Simulation summary

We ran PBEsol on HSE06 geometries on a Be–Be defect pair (Be_Al–Be_Al) in 2H-AlN (charge -1, spin 1/2, about Cs symmetry, nucleus: Al with 4 N at 1.87 to 1.91 Å, 1.88 Å from the atom with the most spin, mean of 2 alike) and found that its ²⁷Al quadrupolar coupling constant is 4.39 MHz and its spin density integrated over the atom's Voronoi cell is 0.002 electrons.